Computed values

FePt₄Zn (P4/mmm, no. 123); DFT (PBEsol); unit cell dimension a 2.745 Å; lattice constant c 11.25 Å; density ρ 17.65 g/cm3; average nearest-neighbour interatomic distance 2.637 Å; minimum distance from Zn to its nearest neighbors 2.653 Å; maximum distance from Zn to its first-shell neighbors 2.745 Å
C₁₄H₁₄N₄O₄ (P1̄, no. 2); r2SCAN+D3(BJ); unit cell dimension a 4.624 Å; lattice constant c 8.868 Å; density ρ 1.526 g/cm3; average nearest-neighbour interatomic distance 1.135 Å; maximum distance from O to its first-shell neighbors 1.221 Å
Ti₂N₂S (Cmc2₁, no. 36), [001] axis strained uniaxially by +2%; r2SCAN meta-GGA; unit cell dimension a 11.37 Å; b-axis lattice constant 5.899 Å; lattice constant c 5.439 Å; density ρ 2.837 g/cm3; average nearest-neighbour interatomic distance 1.973 Å; minimum distance from Ti to its nearest neighbors 1.895 Å
AlBNSb (P3m1, no. 156), pressurized to 2 GPa; r2SCAN+rVV10; unit cell dimension a 3.222 Å; lattice constant c 19.33 Å; density ρ 4.975 g/cm3; average nearest-neighbour interatomic distance 1.979 Å; minimum distance from B to its nearest neighbors 1.462 Å; maximum distance from B to its first-shell neighbors 2.172 Å
YSi₃ (I4/mmm, no. 139); r2SCAN meta-GGA; unit cell dimension a 7.215 Å; lattice constant c 10.86 Å; density ρ 4.070 g/cm3; average nearest-neighbour interatomic distance 2.566 Å
RuCo₂Ni₂Si₁₀ (R3m, no. 160), (0001)-plane biaxial strain: -1.2%; r2SCAN meta-GGA; unit cell dimension a 3.729 Å; lattice constant c 48.22 Å; density ρ 5.295 g/cm3; average nearest-neighbour interatomic distance 2.286 Å; minimum distance from Ni to its nearest neighbors 2.284 Å; maximum distance from Ni to its first-shell neighbors 2.399 Å
BaSrY₂O₅ (P1̄, no. 2), (001)-plane biaxial strain: -0.75%; r2SCAN meta-GGA; unit cell dimension a 6.423 Å; b-axis lattice constant 6.475 Å; lattice constant c 8.211 Å; density ρ 5.376 g/cm3; average nearest-neighbour interatomic distance 2.314 Å; minimum distance from Y to its nearest neighbors 2.207 Å
CuCd₂GaS₄ (I4̄2m, no. 121), [001] axis strained uniaxially by -1%; HSE06 hybrid DFT; unit cell dimension a 5.627 Å; lattice constant c 11.15 Å; density ρ 4.574 g/cm3; average nearest-neighbour interatomic distance 2.366 Å; minimum distance from S to its nearest neighbors 2.298 Å; maximum distance from S to its first-shell neighbors 2.530 Å
ZrPtGe2 (P4/nmm), at 8 GPa; r2SCAN meta-GGA; unit cell dimension a 3.825 Å; lattice constant c 9.019 Å; density ρ 10.86 g/cm3; average nearest-neighbour interatomic distance 2.668 Å; minimum distance from Zr to its nearest neighbors 2.778 Å; maximum distance from Zr to its first-shell neighbors 3.058 Å
Pt₂NiAl₃ (P4̄m2, no. 115), pressurized to 4 GPa; r2SCAN meta-GGA; unit cell dimension a 4.028 Å; lattice constant c 5.930 Å; density ρ 9.144 g/cm3; average nearest-neighbour interatomic distance 2.499 Å; minimum distance from Ni to its nearest neighbors 2.505 Å; maximum distance from Ni to its first-shell neighbors 2.505 Å
Zr₅Ge₃ (P6₃/mcm, no. 193), pressurized to 12 GPa; r2SCAN meta-GGA; unit cell dimension a 7.885 Å; lattice constant c 5.445 Å; density ρ 7.634 g/cm3; average nearest-neighbour interatomic distance 2.704 Å; minimum distance from Zr to its nearest neighbors 2.697 Å; maximum distance from Zr to its first-shell neighbors 3.427 Å; vs experiment: Zr5Ge3 (Mn5Si3 type, P63/mcm) at ambient pressure: density 7.29 g/cm³ (x-ray density); Zr5Ge3 (P63/mcm) at ambient pressure: a = 7.99 Å
Ta₅VPt₂ (P4̄m2, no. 115), without spin polarization; DFT (PBEsol); unit cell dimension a 5.107 Å; lattice constant c 5.031 Å; density ρ 17.03 g/cm3; average nearest-neighbour interatomic distance 2.606 Å